Computed values

compound & case & method & remark & result \\
\hline
oxygen vacancy near the a-SiO₂/a-InGaZnO₄ interface & 5.6 Å from interface 1 on the amorphous SiO₂ side & TASK & one site in one model; one charge is only metastable; includes a wider rearrangement of the stack; an unsure charge correction; the same calculation in HSE06 missed its lab check & (+2/+1) charge transition level above the VBM of amorphous InGaZnO₄ 3.79 eV; (+2/0) charge transition level above the VBM of amorphous InGaZnO₄ 3.15 eV \\
N_O point defect close to the interface of amorphous Al₂O₃ on amorphous InGaZnO₄ & 6.6 Å from interface 2 on the amorphous InGaZnO₄ side & hybrid DFT (HSE06) & one site in one model; a metastable level; the glass itself may hold the carrier; includes a wider rearrangement of the stack; an unsure charge correction; this method missed its lab check & (+5/+4) charge transition level above the VBM of amorphous InGaZnO₄ 2.35 eV \\
O_i near the a-HfO₂/a-InGaZnO₄ interface & 1.1 Å into the amorphous HfO2 from interface 2, bonded to 1 Hf + 1 O + 1 Zn at charge +2, bonded to 3 Hf at charge -2 & TASK & one site in one model; the same calculation in HSE06 missed its lab check & (0/-2) charge transition level above the VBM of amorphous InGaZnO₄ 1.38 eV \\